PBEsol run on SnGeBi4Se4Te4, neutral Sn-on-Bi antisite (site 2 of 4) in a sheet, 28-atom cell finished: thickness between the outermost atoms = 10.81 Å, mean radial shift ⟨Δr⟩ of the defect's first neighbours (negative if inward) = -0.007 Å, largest atomic shift in the host crystal = 0.153 Å
PBE run on InGaSTe, freestanding sheet (remark: doubtful) finished: ionization energy = 4.50 eV
PBEsol run on NiCu2 (I4/mmm), (001) surface, 5.3 Å film finished: surface energy σ = 1.83 J/m2
r2SCAN run on Al₂GaAs₃ (aluminum gallium arsenide) (Imm2), (010) surface plane, 12.2 Å thick film finished: surface energy σ = 0.89 J/m2